Calculated properties

At the DFT (r2SCAN) level, CuKH2 (Immm, #71) shows a net magnetic moment of 0.00 μB/atom.
At the r2SCAN+U level, MnRbClF4 (P4/mmm, #123) shows a net magnetic moment of 0.00 μB/atom.
According to r2SCAN+U, WCrCa2O6 (P-1, #2) has a net magnetic moment of 0.00 μB/atom.
According to vdW-DF3-opt2, RbNaO (R-3m) has a net magnetic moment of 0.00 μB/atom.